DFT results

InCaO₆I in No. 149 was studied in DFT (PBEsol), where its C13 equals 50.50 GPa, its C33 equals 101.2 GPa, its C44 equals 38.65 GPa, its Poisson's ratio (Hill) equals 0.296, its longitudinal sound velocity v_l (polycrystalline) equals 5.475 km s⁻¹ and its speed of sound (shear waves, polycrystal) equals 2.945 km s⁻¹.